First-principles data

Hf3TaS6Se2 [C2/m]; rVV10; energy of formation: -1.4 eV per atom
Zr3VN4 [Pmm2]; SevenNet-0 (machine-learned potential); volume: 12 Å³ per atom